formula & symmetry & method & energy of mixing from V2O5 and Nb2O5 in the P21/m structure [meV/atom] \\
\hline
NbVO5 & P21/m & r²SCAN+D3(BJ) & 33.27 \\